CaPb4Se5 (P4/nmm), (112) surface by r2SCAN+rVV10 -> γ_surf 0.42 J/m²